Computed values

- NbPdSi (Pnma), Au substituting for Pd, 1 in 8: DFT-r2SCAN a 6.477 Å, b lattice parameter 3.753 Å, lattice constant c 7.495 Å, mean dopant–neighbour distance over the 4 closest atoms 2.498 Å, volumetric strain based on volume per atom 0.830 %